compound  case  functional  remark  result
the gas-phase ligand exchange TiCl4 + SiH3N(CH3)2 → Ti(N(CH3)2)Cl3 + SiH3Cl  -  ωB97X-D3(BJ)  -  entropy of reaction at 298 K and 1 bar 5.4 J/(mol K); zero-point energy correction to the reaction enthalpy -1.0 kJ/mol
crystalline Ta2I10  molecular lattice, sp. gr. P-1, primitive-cell Z = 1, hypothetical packing borrowed from the Nb congener  rev-vdW-DF2  -  ρ 5.890 g/cc
In-Ga-Zn oxide (amorphous, 4:2:3 metal atomic ratio)  nearest metal to an H on metal at an O vacancy holding one H (charge +1)  r2SCAN ΔSCF  not checked against measurements; a learned potential made the glass  site-to-site variation (1σ) in the In 3d core-level shift across the 7 sites where the atom in question is In 0.33 eV
gaseous CrH  name: chromium monohydride  PBE0-D3(BJ)//ωB97X-D3(BJ)  not checked against measurements; a ground state's spin is unsure  adiabatic electron affinity (AEA) 0.37 eV; vertical detachment energy (VDE) of the anion 0.38 eV
reaction Ti(N(CH3)2)4* → Ti(CH3NCH2)(N(CH3)2)3* + H* on Si-terminated C49-TiSi2(021) (axes a < c < b)  -  harmonic transition-state theory on RPBE//rev-vdW-DF2  the reactant is unbound in this method, so this means little  log10 k_f(200 °C) in s⁻¹ 2.9; log10 k_f(300 °C) in s⁻¹ 4.7; log10 k_f(400 °C) in s⁻¹ 6.0
the Cu adatom on fcc Cu(210)  ideal cut  RPBE  the same calculation in r2SCAN missed its lab check; this ideal face wouldn't be stable in equilibrium  migration barrier along [001] 0.61 eV; hopping barrier across [001] 0.76 eV
additional copper atom in the amorphous ZrO2 matrix  charge state q = +1, lowest-energy site per supercell, averaged over supercells  DFT (r2SCAN)  a learned potential made the glass  Bader partial charge of copper 0.71 e; spin moment of the whole cell (N↑ − N↓) 0 Bohr magnetons
second intermediate in the aqueous cleavage of the Ge-Ge bond of Ge(GeH3)(OH)2-GeH3 (a cluster model of germanium) by HF with HCl  3 further explicit waters, etchant at 1 mol/L, its parts already together, associative path; at this point: with the bond broken and a new group on the center  ωB97M-V/SMD//B3LYP-D4  -  partial charge on the central Ge from IAO population analysis 1.39 e; leaving Ge atom charge (IAO) -0.30 e; Wiberg bond index of the newly formed Ge–F bond 0.62
two-atom system of uncharged Ti and Pd in free space  lowest-energy spin-unrestricted solution found  scalar-relativistic r2SCAN  -  net unpaired electron count at an internuclear distance of 1.3 Å 2; net unpaired electron count at an internuclear distance of 1.4 Å 2; net unpaired electron count at an internuclear distance of 1.5 Å 2; net unpaired electron count at an internuclear distance of 1.6 Å 2; net unpaired electron count at an internuclear distance of 1.8 Å 2; net unpaired electron count at an internuclear distance of 2 Å 2
zinc blende Si0.5Ge0.5  Cr in an interstitial position (Cr_i), ordered alloy, lowest-energy configuration for each charge state  DD-r2SCAN  not checked against measurements  relaxation volume in charge state +1 with the Fermi level at the valence band maximum 11.1 Å^3; relaxation volume (charge state +1, electron reservoir at the CBM) 8.5 Å^3; rate of change of the formation energy with equibiaxial tensile strain in (001), charge +1, Fermi level at the top of the valence band -78 meV/%; rate of change of formation energy with axial tensile strain, stress applied along [110] only, charge +1, electron chemical potential at the valence band maximum -38 meV/%
amorphous oxide of Ga and Zn in the atomic ratio 5:1  Ga atom (bonded to 5 O; 3.46 Å from the defect) at interstitial H (charge -1; as a hydroxyl; nearest metals Ga at 2.3 Å, Zn at 2.8 Å, Ga at 3.0 Å, Ga at 3.1 Å and Ga at 3.1 Å)  LAK on r2SCAN geometries  such values missed their lab check; a learned potential made the glass; metals trap two of the electrons, and in HSE06 such forms are almost never as stable as charge +1  ⁷¹Ga quadrupole coupling constant (C_Q) 13.2 MHz
a-HfO2 (6.7 OH/nm²)  reaction O-H* + Ru(EtCp)2 → O-Ru(EtCp)* + EtCpH (Ru(EtCp)2 = bis(ethylcyclopentadienyl)ruthenium) at a full inhibitor layer of butylphosphonic acid (bound by BuPO3H2 + OH* → PC4H10O3* + H2O; 3.3 per nm²), supercell area of 1.19 nm²  r2SCAN+rVV10  not checked against measurements; one patch of a glass that a learned potential made  saddle-point energy relative to the isolated reactants 2.81 eV; activation barrier relative to the adsorbed state 3.60 eV; transition-state destabilization by the inhibitor (positive if raised), inhibited minus uninhibited surface at their respective best sites 2.14 eV; energy change of reaction from isolated reactants to adsorbed products 2.75 eV; reaction energy between isolated reactants and isolated products 2.02 eV
the reaction cyclo[CH(SiI3)CHCHCHCH]* → cyclo[CH(SiI2)CHCHCHCH]* + I* on Co/Si-terminated CoSi(100)  -  harmonic transition-state theory on optB88-vdW//rev-vdW-DF2  the same calculation in rev-vdW-DF2 missed its lab check on barriers; the barrier may be too low, as DFT didn't follow the whole path  log10 k_f(200 °C) in s⁻¹ 11.3; log10 k_f(300 °C) in s⁻¹ 11.5; log10 k_f(400 °C) in s⁻¹ 11.7; log10 of the reactive sticking coefficient at 300 °C 0.0
adlayer of iPr-dad on Co(0001)  1.33 nm² cell, iPr-dad: 1,4-diisopropyl-1,4-diazabutadiene  r2SCAN+rVV10//rev-vdW-DF2  not checked against measurements; its magnetic state may differ from rev-vdW-DF2's  mean energy of adsorption per adsorbed species at 0.8 nm⁻² (more negative = stronger binding, zero = unbound) -2.89 eV; mean energy of adsorption per adsorbed species at 1.5 nm⁻² (more negative = stronger binding, zero = unbound) -2.83 eV; mean energy of adsorption per adsorbed species at 2.3 nm⁻² (more negative = stronger binding, zero = unbound) -2.28 eV
NH2/NH-terminated β-Si3N4(0001) (6.0 NH2 nm⁻², 6.0 NH nm⁻²)  band of the Si-C stretch of CH2 bonded to C and Si (mixed with the skeletal bend at Si bonded to C, two Cl and N; 2 modes per cell) at the reacting site after the step N-H* + Si(nPr)Cl3 → N-Si(nPr)Cl2* + HCl, simulation cell of 1.5 nm²  r2SCAN+rVV10  such values missed their lab check in r2SCAN+rVV10; the product may have lower forms  intensity-weighted centroid of the harmonic frequencies 738 cm^-1
amorphous In-Ga-Zn oxide (In:Ga:Zn = 4:1:1)  O atom (bonded to 3 In and 1 Zn; 3.94 Å from the defect) at an O vacancy holding two H (charge 0; as two H on metals; the missing O was bonded to 4 In; nearest metals In at 2.2 Å, In at 2.2 Å, In at 2.2 Å, In at 2.3 Å and In at 3.7 Å)  HSE06 on r2SCAN geometries  such values missed their lab check; a learned potential made the glass; includes a lasting rearrangement of the glass  ¹⁷O NMR quadrupolar coupling parameter C_Q -2.64 MHz
gas-phase DEA channel CO(OH)2 + e⁻ → C(OH)2⁻ (as loosely bound fragments) + O  parent molecule: carbonic acid  r2SCAN-D4//ωB97X-D3(BJ)  not checked against measurements  thermochemical threshold E_th(0 K) 5.10 eV
second intermediate along the reaction coordinate for Si–Ge cleavage by HF2⁻ in water (SiGe modeled as a SiH2(GeH3)-GeH3 cluster)  3 further explicit waters, etchant at 1 mol/L, associative path; at this point: with the bond broken and a new group on the center  B3LYP-D4/C-PCM  -  Si–Ge(leaving group) distance 3.700 Å; d(Si–F) of the new bond 1.660 Å; angle between the newly bound group and the leaving group at the reaction center 164 °
SiI2N(C(CH3)(NCH(CH3)2))(CH(CH3)2) adsorbate on NiSi2(111) with silicon termination  -  r2SCAN+rVV10//rev-vdW-DF2  the same calculation in rev-vdW-DF2 missed its lab check  formation energy relative to CH4(g), NH3(g), SiH4(g), HI(g) and H2(g) 4.33 eV
amorphous InGaZnO4 of low density (5.24 g/cm³)  O atom (bonded to 3 In and 1 Ga; 2.54 Å from the defect) at an O vacancy (charge 0; the missing O was bonded to 1 In, 1 Ga and 1 Zn; nearest metals Ga at 1.5 Å, Zn at 1.7 Å, In at 2.3 Å, Zn at 3.0 Å and Zn at 3.2 Å)  LAK on r2SCAN geometries  such values missed their lab check; a learned potential made the glass; the structure isn't a minimum in HSE06  ¹⁷O NMR quadrupolar coupling parameter C_Q -3.56 MHz
solid Mo(C10H16Si)(CO)3 (C10H16Si has SMILES Cc1ccc([Si](C)(C)C)cc1)  molecular crystal, space group P21/c, 4 formula units per primitive cell, hypothetical packing copied from the Cr analogue  rev-vdW-DF2  -  mean distance between bonded molybdenum and carbon atoms 2.243 Å; shortest intermolecular O···H distance 2.44 Å; shortest intermolecular C···H distance 2.77 Å; shortest intermolecular O···C distance 3.15 Å; shortest intermolecular Mo···O distance 4.03 Å
Si substitutional at the Hf site of freestanding single-layer 1T-HfS2  -  hybrid DFT (HSE06)  such sites, shapes and spins missed their lab check  N_↑ − N_↓ (q = -2) 0.0 Bohr magnetons; nearest-neighbor distance of the Si atom (to S) in the -2 charge state 2.43 Å; Bader partial charge on the Si atom, cell charge -2 1.68 e
gas-phase reaction SiH3I → SiH2I + H  -  a collision-limit estimate on ωB97M-V//PBE0-D3(BJ) with Lindemann falloff  not checked against measurements  log10(k_max / s⁻¹) at 300 °C in 100 Pa N2, with k_max an upper bound on the rate constant -20.1
3-layer stack of InSe in AbbA CaaC AbbA stacking  stacking listed bottom to top, anions in uppercase, under an out-of-plane electric field D/ε0, positive pointing up, fixed atomic positions  rev-vdW-DF2  not checked against measurements  electronic polarizability per area α_⊥/ε_0 (from the slope of the potential step versus applied field) 22.41 Å